Calculated properties

r2SCAN+rVV10 run on rhombohedral ordered AlSb0.5As0.5 (R3m, rhombohedral), V_{Al}^× defect, aluminum chemical potential at its upper limit finished: formation energy E_f = 2.74 eV
r2SCAN+rVV10 run on rhombohedral La2OS2 (R-3m, rhombohedral), V_{S}^× defect, sulfur chemical potential at its upper limit finished: formation energy E_f = 4.23 eV
r2SCAN+rVV10 run on tetragonal CdAl4As4Te (I-4, tetragonal), V_{Cd}^× defect, cadmium chemical potential at its upper limit finished: formation energy E_f = 3.36 eV
r2SCAN+rVV10 run on Ag2HgGeSe2S2 (C2), neutral Ag vacancy, Ag-rich finished: formation energy E_f = 0.55 eV
r2SCAN+rVV10 run on cubic Ba2PbTiO6 (Fm-3m, cubic), V_{O}^× defect, oxygen chemical potential at its upper limit finished: formation energy E_f = 2.35 eV
DFT-r2SCAN run on monoclinic NaSr4SnSe2S2 (P2/c, monoclinic), V_{S}^× defect, sulfur chemical potential at its upper limit finished: formation energy E_f = 4.94 eV
DFT-r2SCAN run on SrThO3 (R3c), neutral O vacancy, O-rich finished: formation energy E_f = 6.87 eV
DFT-r2SCAN run on tetragonal Be4ThN4 (P4_2/mmc, tetragonal), V_{N}^× defect, nitrogen chemical potential at its upper limit finished: formation energy E_f = 3.85 eV
DFT-PBEsol run on cubic double perovskite Ba2CaOsO6, V_{O}^× defect, oxygen chemical potential at its upper limit finished: formation energy E_f = 3.87 eV
DFT-r2SCAN run on monoclinic Zr24OsW7N48 (Cm, monoclinic), V_{N}^× defect, nitrogen chemical potential at its upper limit finished: formation energy E_f = 0.72 eV
DFT-r2SCAN run on Sr4SiSe2 (I-42d), neutral Se vacancy, Se-rich finished: formation energy E_f = 4.90 eV
r2SCAN+rVV10 run on orthorhombic PdCu2Be6 (Imma, orthorhombic), V_{Be}^× defect, beryllium chemical potential at its upper limit finished: formation energy E_f = 1.76 eV